- bare a-InGaZnO₄ surface, surface Zn atom (bonded to 3 O, and to O of the adsorbate; 1.8 Å below the adsorbate-free surface's top heavy atom) beside intact adsorbed Mo(CO)6, areal coverage of 0.86 per square nanometer: HSE06 ΔSCF on r2SCAN+rVV10 geometries (remark: its lab check passed, but had no case like this; one small patch, and a learned potential made the glass) core-level Zn 2p3/2 binding-energy shift (relative to the substrate's own line) 0.64 eV